First-principles data

DFT-r2SCAN run on Cu3PO4 (P-3m1, No. 164) finished: Fröhlich coupling constant α for electrons = 3.18, electron polaron binding energy = 108 meV, polaron-renormalized electron effective mass = 1.9 m₀, Fröhlich coupling constant α for holes = 5.89, average longitudinal optical (LO) phonon energy = 33 meV
r2SCAN+U run on RbMnCl3·2H2O (P-1) finished: ΔH_f = -1.5 eV atom⁻¹
r2SCAN+U run on magnesium iron rhodium oxide (MgFeRhO4) (P4122, No. 91) finished: phonon free energy at 50 K = 73 meV per atom, phonon free energy at 100 K = 72 meV per atom, phonon free energy at 200 K = 66 meV per atom, phonon free energy at 298 K = 53 meV per atom, phonon free energy at 600 K = -20 meV per atom, phonon free energy at 1000 K = -173 meV per atom
DFT-r2SCAN run on SnSi2S6 (C2/c), at 600 K finished: phononic part of the thermal conductivity = 1.3 W m-1 K-1, isotopically pure lattice thermal conductivity = 1.3 W m-1 K-1, lattice thermal conductivity including grain-boundary scattering (100 nm grains) = 1.0 W m-1 K-1, phonon thermal diffusivity = 0.80 mm²/s, C_V/V = 1.65 MJ/(m³ K), specific-heat-weighted anharmonic phonon linewidth in percent of frequency = 3.8